When the initial uptake of RuO4 after the inhibitor pyrrole (100 Pa; a full layer wherever it stays) on bare TiN(100) against amorphous SiO2 terminated by 4.1 OH per nm² (10 Pa precursor partial pressure) is calculated with transition-state theory on rev-vdW-DF2//r2SCAN+rVV10 (no better than guessing on published processes) (remark: this method missed its lab check on sticking probabilities; first steps on ideal surfaces, not a film's selectivity; one patch of a glass that a learned potential made; the limits are for a further step that takes 1 s or no time; the slab has a lower form; this approach missed its lab check on selectivity; uptake on SiO2 is rough; uptake on TiN(100) may be too high), the lower limit of log10 of the uptake rate on TiN(100) over that on SiO2 at 150 °C is 12.2, the lower limit of log10 of the uptake rate on TiN(100) over that on SiO2 at 250 °C is 10.7, the lower limit of log10 of the uptake rate on TiN(100) over that on SiO2 at 350 °C is 9.6, the upper limit of the common logarithm of the ratio of the uptake rate on the (100) surface of TiN to that on SiO2 at 150 °C is 24.7, the upper limit of the common logarithm of the ratio of the uptake rate on the (100) surface of TiN to that on SiO2 at 250 °C is 23.1 and the upper limit of the common logarithm of the ratio of the uptake rate on the (100) surface of TiN to that on SiO2 at 350 °C is 21.9.